First-principles data

compound; symmetry; method; bulk modulus [GPa]
ZrTeS4; P2/m; DFT-LDA; 41
CuAlSnS4; I-4; MACE-MPA-0 (machine-learned potential); 38
MoRh3Al2; P4/mmm; HSE06 hybrid DFT; 248
Cs3La2ScS6; Cm; DFT (PBEsol); 42